{"formula": "bare m-ZrO2(-111) surface", "case": "surface Zr atom (bonded to 6 O, and to F of the adsorbate; 1.6 Å below the adsorbate-free surface's top heavy atom; one of 2 alike) beside reacted ClF3 (split into ClF (on O and Zr) and 2 × F (on Zr)), at a coverage of 0.75/nm²", "xc": "r2SCAN+rVV10", "remark": "other products may be lower", "d_min(Zr–O) [Å]": 2.08, "distance from Zr to its farthest bonded O neighbor [Å]": 2.23, "Zr(surface)-F(adsorbate) bond distance [Å]": 2.08}